DFT results

ligand exchange reaction [HfCl2(OH)4]²⁻ + Cl⁻ + H⁺ → [HfCl3(OH)3]²⁻ + H2O in water / PBE0-D3(BJ)/SMD//B3LYP-D4 with 12 explicit outer waters (remark: not checked against measurements, and ωB97M-V/SMD's mean absolute error on binding constants is 1.8 log units) / log K value for the reaction at 25 °C: 1.8